First-principles data

Within r²SCAN with spin-orbit coupling, by independent particles and with the shift to HSE06's gap, at long wavelengths, Bi$_2$SrO$_6$ in P$\bar{3}$1m, no. 162 (gap: HSE06, wavelength: 589, thickness: 500) is found to have a static refractive index (independent-particle approximation with spin-orbit coupling) of 2.02 and a long-wavelength birefringence in the independent-particle approximation with spin-orbit coupling of 0.082.